formula, space group, case, functional, remark, result, observed
cubic Ga3Te4, Fd-3m, "Ga-site Zn (4-fold site), 16.7% Zn", DFT (LDA), -, density of states within about 0.4 eV of the Fermi level 0.273 states/eV per atom, -
rocksalt niobium carbide, Fm-3m, -, DFT-PBE, -, formation energy -0.62 eV/atom, formation enthalpy -33.3 kcal/mol
tetragonal Al2RhRu3Ti2, P4/mmm, "Rh-site Au, 1 in 4", DFT-PBEsol, -, substitution energy 1.04 eV, -
tetragonal Zn2SO, P-4m2, -, DFT-HSE06, -, theoretical band gap 1.77 eV, ZnO0.5S0.5 (alloy): band gap 2.6 eV (films by pulsed laser deposition and ALD)
KEuAu2Al2, Cm, "(010) surface, 7.3 Å film", DFT-PBE, doubtful, density of states within about 0.2 eV of the Fermi level 0.775 states/eV per atom; spin polarisation near the Fermi level 31.32 %, -
rhombohedral BiAsSeTe2, R3m, -, PBE+D3(BJ), -, lattice constant a 4.119 Å; lattice constant c 28.82 Å, -
orthorhombic NiIrGeSi, Pmn21, "(100)-oriented surface, 5.3 Å film", WC, -, work function 4.79 eV, -
trigonal CdMg5Te5Se, P31m, -, PBE0@PBE, -, theoretical band gap 3.42 eV, -